crystal	space group	case	functional	volume change on inserting one Cu atom [Å^3]	change in the cell's net magnetic moment due to a single copper interstitial [μB]
WMoO6	P21	interstitial Cu	DFT-r2SCAN	-10.5	0.00
CaTe$_2$O$_7$	Imma	interstitial Cu ($\mathrm{Cu_{i}}$)	DFT-r2SCAN	6.2	0.35
InN	P42/mnm	interstitial Cu	DFT-r2SCAN	8.7	0.00
Cd$_{14}$TiSe$_{16}$	P$\bar{4}$2$_1$m	interstitial Cu ($\mathrm{Cu_{i}}$)	r2SCAN+rVV10	5.5	0.92